Calculated properties

r²SCAN+D3(BJ) run on F6Li2MgZn [P4/mmm] finished: mean electron effective mass = 0.62 electron masses
N12 run on C2H8MnN2O4Te2 [P21/c], external pressure of 8 GPa finished: hole mass (harmonic mean over directions) = 0.764 m_e, largest spin moment on one atom = 4.359 μB
PBEsol run on calcium zinc oxysulfide [P63mc] finished: bulk modulus = 78 GPa
SevenNet-l3i5 (machine-learned potential) run on RbLi3Ta4O12 [Im-3] (remark: without LO-TO splitting) finished: highest zone-center phonon frequency = 849 cm⁻¹